Calculated properties

Within transition-state theory on optB88-vdW//r2SCAN+rVV10, the reaction O-H* + Mo(NMe2)4 → O-Mo(NMe2)3* + HNMe2 (Mo(NMe2)4 = tetrakis(dimethylamido)molybdenum) at a full inhibitor layer of acetic acid (bound by AcOH + OH* → C2H3O2* + H2O; 3.4 per nm²), less one molecule per cell, on amorphous SiO2 film surface with an areal OH density of 4.1/nm² (1.45 nm² supercell, gas pressure 10 Pa) (remark: not checked against measurements; one patch of a glass that a learned potential made; the slab has a lower form; with estimated vibrations) is found to have an Arrhenius activation energy for product desorption into the gas phase at 250 °C of 0.93 eV and a log10(k_des/s⁻¹) of the gaseous product at 250 °C of 10.0.
Within r2SCAN + one-dimensional multiphonon theory with HSE06 coupling, Rh on Ga's site in InGaZnO4 (space group P2/m) (with its cations ordered, net spin 2 μB at charge 0 and 1 μB at charge -1) (remark: one charge would lose its carrier to a band; from an extrapolated curve; other routes probably dominate; such values missed their lab check badly, and real capture can be far faster) is found to have a direct nonradiative multiphonon hole capture cross section at T = 300 K, initial charge state -1 of 1.9e-18 cm².